Computed values

subsurface interstitial O under the Si-terminated PtSi(011) surface, axes b < a < c, 1.3 O atoms/nm², most stable site 2.37 to 4.73 Å deep by RPBE on rescaled rev-vdW-DF2 geometries (remark: the same calculation in rev-vdW-DF2 missed its lab check on pure metals; reference state: metastable, as a structure with a displaced host atom lies lower) => energy relative to adsorbed O 2.34 eV
Ni(CH2CHCH2)2 adsorbed on Ni-terminated δ-Ni2Si(100) (axes b < a < c) precovered with 22.9 Ni per nm², in-plane cell area 1.05 nm² by rev-vdW-DF2 (remark: close to its periodic image, so may depend on the cell's size; an adsorbed state may be short-lived) => Bader charge on the adsorbate (net) -0.40 e, adsorption-induced work function change -0.73 eV, highest-frequency harmonic mode of the adsorbate 3123 cm⁻¹
Si dangling bond (Si₂O back-bonds) near the interface of SiO₂ with Si₀.₇₅Ge₀.₂₅(001) strained to the Si lattice, 0.7 Å into the Si0.75Ge0.25 from interface 2, total charge 0, reaction: Si-F → bare Si + F in a nearby bond by HISS (remark: one path at one site in one model; a lower spin state wasn't relaxed; not checked against measurements) => forward activation energy 3.07 eV, reverse reaction barrier 0.80 eV
GaAl7N8 in Cm, Re on Al's site, an ordered alloy, on the 4b site with 4 N neighbours at a mean 1.89 Å by G₀W₀@r2SCAN + r2SCAN relaxation energies (remark: spin-orbit coupling matters here, and is left out; less sure for a partly filled d or f shell; the host's gap may be too narrow; not converged with the cell's size; not checked against measurements) => trap level Et − Ev (+/0) 3.56 eV
bare TiN film surface, (100) orientation, reaction NH3 → NH2* + H* (dissociative adsorption), A = 1.16 nm² per surface cell by r2SCAN+rVV10 (remark: its electronic state is in doubt) => Bader charge on the reacting Ti atom in the transition state 1.95 e, Bader charge on the reacting H atom in the transition state 0.47 e
In-Ga-Zn oxide (amorphous, 2:3:1 metal atomic ratio), Zn atom (bonded to 4 O at 1.88 to 2.13 Å), pristine structure from quench run 4 by r2SCAN with semicore states (remark: such values missed their lab check; a learned potential made the glass; the sign means little, as η is near 1) => ⁶⁷Zn NMR quadrupolar coupling parameter C_Q 22.6 MHz
Ti on Hf's site near the interface of monoclinic HfO2(001) on amorphous SiO2, m-HfO₂, 0.8 Å from interface 2, 7×O coordination by HISS (remark: one site in one model; one charge is only metastable; the same calculation in HSE06 missed its lab check) => height of the -1/-2 charge-state transition level above the valence band maximum of monoclinic HfO₂ 7.17 eV
third saddle point on the path by which the OH⁻ anion cleaves the Si–N bond of the silicon nitride model compound Si(NH₂)₃-NH₂ in water, 4 further explicit waters, etchant at 1 mol/L, associative path; at this point: Si-N breaks by ωB97M-V/SMD//B3LYP-D4 => bond order (Wiberg) of the Si–N linkage to the departing fragment 0.22, q_IAO(central Si) 1.73 e, IAO partial charge of the leaving nitrogen atom -0.80 e
the reactant complex of the gas-phase protolysis Rh(NH2)2F4 + NH3 → Rh(NH2)3F3 + HF, quartet by PBE0-D3(BJ)//ωB97X-D3(BJ) (remark: not checked against measurements) => H_rel (298 K, separated reactants as zero) -25.7 kJ/mol
CH2CH2OH adsorbed on Mo(110) precovered with 1.7 C6H6 per nm², 1.75 nm² cell by optB88-vdW//rev-vdW-DF2 (remark: the same calculation in rev-vdW-DF2 missed its lab check on clean surfaces) => E_form (ref. CH₄(g), H₂O(g), H₂(g)) 1.07 eV
one Se atom on free-standing graphene with a single C vacancy whose 3 rim atoms are replaced by N by r2SCAN+rVV10 (remark: r2SCAN+rVV10 missed the one such barrier measured; bonds of the sheet break open) => ETS for permeation (relative to the free atom) 1.95 eV
Si(111), with one H on each top Si atom, then modified (H replaced by I: 7.8 per nm²), recoil ejection of SiI from the surface, kick along the outward normal to the group SiI as a whole, which has 3 Si-Si bonds to the surface and whose Si lies 2.45 Å below the highest atom, 1.15 nm² cell at 0 K, one trajectory after a recoil of 29.07 eV, the departing fragment being the kicked atoms with any ligands that hung on them, less any that have broken away by r2SCAN molecular dynamics => perpendicular kinetic energy of the ejecting fragment, t = 8.79 fs 28.26 eV, perpendicular kinetic energy of the ejecting fragment, t = 17.8 fs 26.36 eV, perpendicular kinetic energy of the ejecting fragment, t = 26.89 fs 24.55 eV, perpendicular kinetic energy of the ejecting fragment, t = 36.05 fs 23.33 eV, perpendicular kinetic energy of the ejecting fragment, t = 45.33 fs 22.57 eV, perpendicular kinetic energy of the ejecting fragment, t = 54.75 fs 21.85 eV
Ta5N6 in P63/mcm, Zn on N's site by optB86b-vdW on r2SCAN geometries (remark: not checked against measurements) => heat of solution of zinc (references: bulk Zn, N₂) 3.93 eV
Ge(100)-(2×1), with one H on each dimer atom, band of the Ge-Si stretch of Si bonded to three C and Ge (one mode per cell) at the reacting site after the step Ge-H* + SiMe3(NMe2) → Ge-SiMe3* + HNMe2, 1.3 nm² cell by GGA-PBEsol (remark: the product may have lower forms) => ⟨d⟩ of the stretching bonds 2.410 Å
Al(N(CH3)2)I2 adsorbed on Al/Cu-terminated η2-CuAl(001) (axes b < c < a) by RPBE//rev-vdW-DF2 (remark: the same calculation in rev-vdW-DF2 missed its lab check) => adsorption energy ΔE_ads (exothermic negative) -1.48 eV, energy of formation from Al(s), CH₄(g), NH₃(g), HI(g) and H₂(g) -1.29 eV
boron nitride, B primary knock-on atom (PKA), hexagonal BN structure, bonded to 3 N, 192-atom cell at 0 K, at r2SCAN+rVV10's lattice, kicked about 3° off [10-10], 59° from pointing at a bonded neighbour, on a line that passes 0.1 Å from the N atom 2.9 Å ahead, one trajectory after a recoil of 67.5 eV by r2SCAN molecular dynamics => PKA displacement at t = 2.28 fs 0.77 Å, PKA displacement at t = 3.28 fs 1.10 Å, PKA displacement at t = 4.67 fs 1.54 Å, PKA displacement at t = 6.87 fs 2.12 Å, PKA displacement at t = 10.38 fs 2.20 Å, PKA displacement at t = 15.36 fs 2.10 Å
unpassivated InP(110) surface, etch step CF4(g) → CF3 (on 1 P) + F (on 1 In) (CF4 breaking its C-F bond), surface area of 1.47 nm² per cell by r2SCAN+rVV10 => zero-point energy correction to the activation barrier, relative to the adsorbed state -0.08 eV, ΔZPE of the transition state relative to the separated reactants -0.06 eV, zero-point energy contribution to the adsorption energy prior to reaction 0.01 eV, zero-point contribution to the reaction energy, referenced to the separated reactants and taken to the product -0.03 eV
elementary step cod* + O* → cyclo[CH₂CH₂CHCHCH₂CHCHCH]* + OH* on the Rh(100) surface, cod: 1,5-cyclooctadiene by harmonic transition-state theory on RPBE//rev-vdW-DF2 (remark: a lower path, on which other bonds change too, may exist) => log10 of the site-normalized forward rate constant in s⁻¹ at unit coverages, 200 °C 1.3, log10 of the site-normalized forward rate constant in s⁻¹ at unit coverages, 300 °C 3.3, log10 of the site-normalized forward rate constant in s⁻¹ at unit coverages, 400 °C 4.8, log₁₀(k_−1/s⁻¹), reverse step, per site with θ = 1 for each reacting adsorbate, T = 300 °C -1.2
V_O close to the interface of SiO₂ with unstrained Si₀.₂₅Ge₀.₇₅(001), interface 1, depth 4.0 Å into a-SiO₂, 2 silicon neighbors by HISS (remark: one site in one model; one charge is only metastable; the same calculation in HSE06 missed its lab check) => +1/0 trap level above the Si₀.₂₅Ge₀.₇₅ valence band edge -2.61 eV
Cl_O in amorphous In-Ga-Zn-O (In:Ga:Zn = 1:3:2), on the oxygen site formerly bound to gallium at 1.85 Å, indium at 2.06 and 2.12 Å and zinc at 2.47 Å by HISS (remark: a learned potential made the glass; not checked against measurements; one site in one model) => Fermi level, counted upwards from the conduction band minimum, at which the ion takes two electrons and parts into a neutral O vacancy and a distant ion (charge +1) -0.64 eV
HCl-induced Ga–O cleavage of Ga(OH)₂(H₂O)–OIn(OH)₂(H₂O) in the aqueous phase (cluster representing an oxide of In, Ga, Zn or Sn, such as IGZO or ITO), pathway with the new ligand coordinating to the metal first, 3 additional explicit waters, preformed etchant complex at 1 mol/L by ωB97M-V/SMD//B3LYP-D4 (remark: this method missed its lab check; includes the metal's uptake of water; the metal may hold too few waters; forms with a further bridge, which can be much lower, were left out) => relative Gibbs energy ΔG of the intermediate (bond uncleaved, incoming non-water group bound to the metal, 25 °C, separated reactants as zero) -88.5 kJ/mol, ΔG of the product complex vs. separated reactants (25 °C) -76.7 kJ/mol
gas-phase dissociation Y(NMe2)2(OH) → Y(NMe2)2 + OH by CCSD(T)//ωB97X-D3(BJ) (remark: not checked against measurements) => energy required to break the bond at T = 0 K 5.41 eV
amorphous ternary oxide containing indium and gallium in a mole ratio of 3 to 1, O atom (bonded to 4 In; 3.31 Å from the defect) at an O vacancy (charge +2; the missing O was bonded to 2 In and 1 Ga; nearest metals Ga at 2.0 Å, In at 2.5 Å, In at 3.0 Å, In at 3.2 Å and Ga at 3.4 Å) by r²SCAN (remark: such values missed their lab check; a learned potential made the glass; includes a lasting rearrangement of the glass) => ¹⁷O quadrupole coupling C_Q (eQV_zz/h) -1.49 MHz, quadrupolar asymmetry 0.65
amorphous ternary oxide containing gallium and zinc in a mole ratio of 1 to 1, Zn atom (bonded to 4 O at 1.93 to 2.03 Å), pristine structure from quench run 8 by LAK on r2SCAN geometries (remark: such values missed their lab check; a learned potential made the glass) => ⁶⁷Zn NMR quadrupolar coupling parameter C_Q 22.3 MHz